Computed values

| Crystal | Space group | System | Method | Remark | Result |
|---|---|---|---|---|---|
| silicon carbide | Cm, #8 | under 3 GPa | PBEsol | - | near-Fermi-level density of states (DOS, window half-width ≈ 0.2 eV) 0.172 states/eV per atom |
| ZrPd2Au | I4/mmm | - | LDA | - | ΔE_f -0.8 eV atom⁻¹ |
| TaIrTiAl | F-43m, #216 | - | PBEsol | not the ground state | elastic stiffness constant C12 163.3 GPa; elastic stiffness constant C44 112.2 GPa; largest on-site spin moment 1.395 μB; VRH Poisson's ratio 0.318; polycrystalline longitudinal elastic wave velocity v_l 5.034 km/s; polycrystalline transverse sound velocity 2.601 km/s |
| Sr2PtH4 | I4/mmm, #139 | -1% (001) biaxial strain | HSE06 | - | calculated E_g (direct) 1.806 eV; strain energy per atom 0.881 meV per atom; average in-plane stress (tensile positive) -0.971 GPa |